Calculated properties

Within rigid-ion Morse (force field), ilmenite-type ZnTiO3 (space group R-3, No. 148) (+3% biaxial strain in the (0001) plane, other dimensions held) is found to have an energy relative to the unstrained cell of 24.69 meV/atom and a mean in-plane stress, positive in tension of 11.87 GPa.

LiAg2TaSe4 (space group P-42m) was studied in DFT-r2SCAN, where its bulk modulus equals 16 GPa.

Within DFT-PBEsol, RuNiCoGa (space group F-43m, No. 216) is found to have a magnetic moment of 0.51 μB per atom.

NiCo2Ge2 (space group Pmma) was studied in WC (remark: doubtful: it includes the strain energy of another functional's geometry), where its formation energy equals -0.31 eV per atom.

NbFe2Ni5 (space group I4/mmm) was studied in PET-OMat-S (machine-learned potential), where its elastic constant C44 equals 114.6 GPa, its Poisson's ratio (Hill average) equals 0.310, its longitudinal speed of sound in a polycrystal equals 5.615 km/s, its transverse speed of sound in a polycrystal equals 2.946 km/s and its elastic Debye temperature equals 430.0 K.

Within MN15, Cd5ZnS2Te4 (space group Cm) is found to have a computed band gap of 2.32 eV.

Within vdW-DF-cx, AgAuS (space group Ima2, No. 46) is found to have a volume of 21.5 Å³ per atom.

MoPd3 (space group Pm-3m, No. 221) was studied in DFT-PBEsol, where its magnetic moment equals 0.00 μB per atom.